| Crystal | Space group | System | Functional | Result |
|---|---|---|---|---|
| Cu2InAlSe4 | I-42m | (100) surface, 11.3 Å film | r2SCAN | IP 4.8 eV |
| Y3ScAl4 | P4/mmm | (110) surface, 12.4 Å film | AM05 | work function 3.0 eV |